## tetragonal Ti2Pt9Pd (space group P4/mmm), Ag(Pt) defect (site 2 of 4), sublattice concentration 1/18
hybrid DFT (HSE06) results
remark: doubtful: it includes the strain energy of another functional's geometry
substitution energy: 1.1 eV

## hexagonal CaMg3Cu3(0001) slab (space group P63/m), film 10.6 angstroms in thickness
SevenNet-0 (machine-learned potential) results
surface energy: 0.6 J/m^2

## tetragonal Y2Au2Pb (space group P42/mnm), Sb(Pb) defect, sublattice concentration 1/8
DFT-PBEsol results
substitution energy: -0.4 eV

## Al3C (space group R-3m), Ga substituting for Al (12-fold site), 1 in 21
WC results
density of states within about 0.4 eV of the Fermi energy: 0.241 states/eV per atom

## orthorhombic Co6CuAg (space group Pmm2)
DFT-PBEsol results
density of states within about 0.4 eV of the Fermi energy: 1.039 states/eV per atom
degree of spin polarisation around EF: -69.15 %
G_Hill: 79.37 GPa
Hill-averaged Young's modulus: 210.5 GPa
highest phonon frequency at q = 0 for the cell used in the calculation: 279.6 cm^-1
highest spin moment of any atom: 1.778 μ_B

## monoclinic ordered In3Se1.5S2.5 (space group Cm)
DFT (r2SCAN) results
E_form: -0.7 eV atom⁻¹

## manganese tetraboride, (010) slab, approximately 11 Å thick, with Al on the outermost B sites
hybrid DFT (HSE06) results
remark: doubtful
WF: 3.9 eV

## rhombohedral gold(0001) slab (space group R-3m), film 14.3 angstroms in thickness
r2SCAN+SOC results
WF: 5.2 eV
measured: Au (Fm-3m): work function 5.22 eV